Nb3ReSe8 in Cm, no. 8 by r2SCAN+rVV10 (remark: doubtful: it includes the strain energy of another functional's geometry) => formation energy from the elements -0.87 eV per atom